Compound; Space group; System; Theory; Electron affinity [eV]; lab value
(11-20) trigonal ordered Cd0.5Zn0.5Se surface; P3m1; film 4.1 angstroms in thickness; LDA; 3.65; -
(010) orthorhombic Ti2N2O surface; Cmc2_1; film 12.0 angstroms in thickness; PBEsol; 2.64; -
(11-20) rhombohedral ordered Mg0.5Cd0.5Te surface; R3m; film 9.2 angstroms in thickness; PBE+D4; 3.58; -
α-cristobalite GeO2; P41212; (001) surface, 12.6 Å film; vdW-DF; 5.73; -
(11-20) trigonal InGaNAs surface; P3m1; film 3.7 angstroms in thickness; PBE; 3.82; -
SnO; Pmn21; sheet, 4 layers; LDA; 3.66; SnO (P4/nmm): electron affinity 3.8 eV (printed film about 4 nm thick, UPS)
(100) t-HfO2 surface; -; film 3.6 angstroms in thickness; PBE; 2.25; HfO2 (phase not stated): electron affinity 2.5 eV
(110) tetragonal RbNaHI surface; P4mm; film 6.1 angstroms in thickness; PBE; 1.39; -